Calculated properties

Task: estimate the r²SCAN+rVV10 result for H6B8O15 (space group Pc).
Answer: density 2.77 g/cm³, energy above competing phases 29 meV/atom and cohesive energy 5.80 eV/atom